Ti2Mo2N3 (space group I4/mmm) / SevenNet-l3i5 (machine-learned potential) / minimum optical phonon frequency ω_min at the Γ point (imaginary modes negative) -54.14 cm-1
MgLa2ZrO6 (space group P21/c) / GGA-PBEsol / minimum optical phonon frequency ω_min at the Γ point (imaginary modes negative) 84.86 cm-1
ScHfIrCo (space group F-43m) / GGA-PBEsol / minimum optical phonon frequency ω_min at the Γ point (imaginary modes negative) 146.0 cm-1
MgLa3Al (space group Cmcm) / PET-OMat-S (machine-learned potential) / minimum optical phonon frequency ω_min at the Γ point (imaginary modes negative) 35.93 cm-1
ordered CaGa1.5Al0.5 (space group Cm) / GGA-PBEsol / minimum optical phonon frequency ω_min at the Γ point (imaginary modes negative) 100.5 cm-1
Cd2Zn3S2Se3 (space group R3m) / PET-OMAD-S (machine-learned potential) / minimum optical phonon frequency ω_min at the Γ point (imaginary modes negative) 30.84 cm-1
LaPdGa (space group P-62m) / PET-OMat-S (machine-learned potential) / minimum optical phonon frequency ω_min at the Γ point (imaginary modes negative) 65.38 cm-1
TaV2Co5 (space group I4/mmm) / MACE-MPA-0 (machine-learned potential) / minimum optical phonon frequency ω_min at the Γ point (imaginary modes negative) 105.7 cm-1
Sc4SiTe3 (space group I4/mmm) / MACE-MPA-0 (machine-learned potential) / minimum optical phonon frequency ω_min at the Γ point (imaginary modes negative) 58.15 cm-1
ZrTa2 (space group P63/mmc) / GGA-PBEsol / minimum optical phonon frequency ω_min at the Γ point (imaginary modes negative) 60.91 cm-1
FeAuSb4 (space group P2/m) / GGA-PBEsol / minimum optical phonon frequency ω_min at the Γ point (imaginary modes negative) 79.57 cm-1
AgCu9 (space group P4/mmm) / MEAM (force field) / minimum optical phonon frequency ω_min at the Γ point (imaginary modes negative) 55.73 cm-1
ordered In0.8Al0.2N (space group Cm) / GGA-PBEsol / minimum optical phonon frequency ω_min at the Γ point (imaginary modes negative) 92.29 cm-1
LiPoO2Br (space group P21/m) / GGA-PBEsol / minimum optical phonon frequency ω_min at the Γ point (imaginary modes negative) 71.79 cm-1
Hf5Ga (space group Cmmm) / GGA-PBEsol / minimum optical phonon frequency ω_min at the Γ point (imaginary modes negative) 73.82 cm-1
Zr2Nb2CN3 (space group R3m) / SevenNet-0 (machine-learned potential) / minimum optical phonon frequency ω_min at the Γ point (imaginary modes negative) 91.16 cm-1
Hf4ZnInC2 (space group P-6m2) / GGA-PBEsol / minimum optical phonon frequency ω_min at the Γ point (imaginary modes negative) 40.82 cm-1
Hf2S3Se (space group P21/m) / rVV10 / minimum optical phonon frequency ω_min at the Γ point (imaginary modes negative) 22.05 cm-1
BaGa2Ge2 (space group Cmcm) / GGA-PBEsol / minimum optical phonon frequency ω_min at the Γ point (imaginary modes negative) 55.54 cm-1
ScZrZn2 (space group Fm-3m) / GGA-PBEsol / minimum optical phonon frequency ω_min at the Γ point (imaginary modes negative) 138.9 cm-1
Cd3Zn2SeTe4 (space group R3m) / Stillinger-Weber (force field) / minimum optical phonon frequency ω_min at the Γ point (imaginary modes negative) 29.62 cm-1
Mg3Y3Au2Ga (space group P-62m) / MACE-MPA-0 (machine-learned potential) / minimum optical phonon frequency ω_min at the Γ point (imaginary modes negative) 61.38 cm-1
Ti3MoGa2 (space group Cmmm) / PET-OMAD-S (machine-learned potential) / minimum optical phonon frequency ω_min at the Γ point (imaginary modes negative) 89.54 cm-1
Ru2CoNi2Al3 (space group R3m) / SevenNet-0 (machine-learned potential) / minimum optical phonon frequency ω_min at the Γ point (imaginary modes negative) 97.17 cm-1
Pd3Ag4 (space group Immm) / PET-MAD-S 1.6 (machine-learned potential) / minimum optical phonon frequency ω_min at the Γ point (imaginary modes negative) 51.31 cm-1
ordered In0.2Ga0.8Sb (space group I-4) / MACE-MPA-0 (machine-learned potential) / minimum optical phonon frequency ω_min at the Γ point (imaginary modes negative) 63.60 cm-1
AuInTe2 (space group I-42m) / GGA-PBEsol / minimum optical phonon frequency ω_min at the Γ point (imaginary modes negative) 29.56 cm-1
V3PtN (space group C2/m) / PET-OMat-S (machine-learned potential) / minimum optical phonon frequency ω_min at the Γ point (imaginary modes negative) 96.87 cm-1
AuCu3Sn2Bi2 (space group P3m1) / GGA-PBEsol / minimum optical phonon frequency ω_min at the Γ point (imaginary modes negative) 51.58 cm-1
Y3ScAg2 (space group P4/mmm) / GGA-PBEsol / minimum optical phonon frequency ω_min at the Γ point (imaginary modes negative) 64.08 cm-1
TaWMo2P4 (space group P3m1) / GGA-PBEsol / minimum optical phonon frequency ω_min at the Γ point (imaginary modes negative) 109.3 cm-1
Y3Ge2 (space group P4/mbm) / SevenNet-l3i5 (machine-learned potential) / minimum optical phonon frequency ω_min at the Γ point (imaginary modes negative) 83.26 cm-1